Task: estimate the HSE06 ΔSCF on r2SCAN geometries result for a Ga atom (neighbours O at 1.83, 1.85, 1.85 and 1.85 Å; nearest metal Zn at 2.89 Å) in low-density a-InGaZnO₄ model with ρ = 4.75 g·cm⁻³ (defect-free, melt-quenched sample 2) (remark: not checked against measurements; a learned potential made the glass).
Answer: Ga 2p core-level binding energy shift relative to the Ga average in the defect-free film -0.13 eV